| Formula | Symmetry | Method | Result |
|---|---|---|---|
| Rb2Tl2Te2Se | C2/m | r2SCAN+rVV10 | interband part of Im ε(ω) at a photon energy of 0.5 eV 10; interband part of Im ε(ω) at a photon energy of 0.75 eV 9.3; interband part of Im ε(ω) at a photon energy of 1 eV 11; interband part of Im ε(ω) at a photon energy of 1.25 eV 16; interband part of Im ε(ω) at a photon energy of 1.5 eV 9.9; interband part of Im ε(ω) at a photon energy of 2 eV 3.6 |
| Ca2AlSi2 | P4/mbm | DFT-r2SCAN | unscreened Drude ħω_p 3.57 eV; lowest unscreened intraband plasma energy over electric-field directions 3.11 eV; lowest plasmon excitation energy 13.74 eV; solar energy absorption of an opaque layer 50 %; daylight transmittance of a 10 nm film 24 %; width of the hyperbolic region 0.00 eV |
| CsCrF3 | I4/mcm | r2SCAN+U | hole effective mass in the ab plane 6.1 m₀; hole effective mass along the c axis 40 m₀ |
| Sr2NiGa2 | C2/m | DFT-r2SCAN | interband part of Im ε(ω) at a photon energy of 0.5 eV 69; interband part of Im ε(ω) at a photon energy of 0.75 eV 40; interband part of Im ε(ω) at a photon energy of 1 eV 27; interband part of Im ε(ω) at a photon energy of 1.25 eV 20; interband part of Im ε(ω) at a photon energy of 1.5 eV 17; interband part of Im ε(ω) at a photon energy of 2 eV 13 |
| CsCuRhF6 | Imma | r2SCAN shifted to the HSE06 gap | refractive index in the long-wavelength limit 1.65; ion-clamped dielectric constant 2.73; RI at 589 nm 1.69; long-wavelength refractive-index anisotropy 0.018; Δn(589 nm) 0.017; Abbe coefficient 23 |
| Ba2NiPdSb2 | P-6m2 | r2SCAN+rVV10 | net spin moment 0.09 μB/atom |
| C20H24Cl4N2O4Pd | P-1 | r2SCAN+rVV10 | zz component of the N electric-field-gradient tensor in its principal axis system 2.57 ×10²¹ V/m²; EFG asymmetry parameter η at the N site 0.97; magnitude of the N quadrupole coupling constant 1.27 MHz; highest-frequency N NQR line 1.26 MHz |
| CoSi2 | Cmce | DFT-r2SCAN | mean Bader atomic volume of cobalt 12.4 Å³; mean Bader atomic volume of silicon 12.1 Å³ |
| MgZr3Zn4 | I4/mmm | DFT-r2SCAN | average interband dielectric loss factor ε″ over the 800–2500 nm band 32 |
| Sr2NiZn2 | C2/m | DFT-r2SCAN | incompressibility 34 GPa |
| CoBrF2 | C2/m | r2SCAN+U+rVV10 | magnetization 0.54 T; electron spin polarisation at εF 0.0 % |
| Ta2V4Si3C3 | C2/c | DFT-r2SCAN | density of electronic states at εF 0.54 per eV per atom |